Simulation summary

At the vdW-DF2 level, HNEt2 adsorbed on bare Cu(111) (coverage 1.14 per nm², intact) (remark: the same calculation in r2SCAN+rVV10 missed its lab check) shows an electronic adsorption energy ΔE_ads, exothermic negative of -0.64 eV. According to HSE06-D3//r2SCAN+rVV10, Ta(NtBu)(NEt2)3 adsorbed on bare monoclinic HfO2(-111) (not dissociated, surface concentration 0.57E14 cm-2) (remark: not checked against measurements) has an electronic adsorption energy ΔE_ads, exothermic negative of -2.99 eV. At the RPBE-D3//r2SCAN+rVV10 level, CO/rutile SnO2(110), hydroxylated (terminal OH: 4.7 nm⁻², bridging OH: 4.7 nm⁻²) (not dissociated, surface concentration 0.78E14 cm-2) (remark: not checked against measurements; depends on the slab's thickness) shows an electronic adsorption energy ΔE_ads, exothermic negative of -0.18 eV. At the ωB97M-V//r2SCAN+rVV10 level, SiH3(NMe2) adsorbed on amorphous SiO2 with 4.1 OH per nm² (not dissociated, surface concentration 0.69E14 cm-2) (remark: the same calculation in r2SCAN+rVV10 missed its lab check; one small patch, and a learned potential made the glass; the surface is metastable, as it has a lower form) shows an electronic adsorption energy ΔE_ads, exothermic negative of -0.79 eV. According to RPBE//rev-vdW-DF2, NH3 adsorbed on Ir(111) precovered with 1.2 (MeCp) per nm² (1.61 nm² cell) (remark: the same calculation in rev-vdW-DF2 missed its lab check on clean surfaces) has an adsorbate binding energy (negative = attractive) of -0.50 eV. According to ωB97M-V//r2SCAN+rVV10, atomic O adsorbed on β-Si3N4(0001) with 6.0 F and 6.0 NH per nm² (adsorbate surface density 0.67 × 10¹⁸ m⁻²) (remark: not checked against measurements; a bond of the surface opens) has an electronic adsorption energy ΔE_ads, exothermic negative of -2.39 eV and an E_ads (vs. ½ O2) of 0.29 eV. According to r2SCAN+rVV10, RuO4 on the hydroxylated (001) facet of anatase-phase TiO2 carrying 4.7 terminal OH groups per nm² (not dissociated, surface concentration 0.78E14 cm-2) (remark: not checked against measurements; the real surface's reconstruction is left out) has an electronic adsorption energy ΔE_ads, exothermic negative of -0.55 eV. At the rev-vdW-DF2//r2SCAN+rVV10 level, (benzene)(1,3-cyclohexadiene)ruthenium adsorbed on hydroxylated monoclinic ZrO2(-111), with 4.5 bridging OH per nm² (not dissociated, surface concentration 0.75E14 cm-2) (remark: not checked against measurements) shows an electronic adsorption energy ΔE_ads, exothermic negative of -0.76 eV.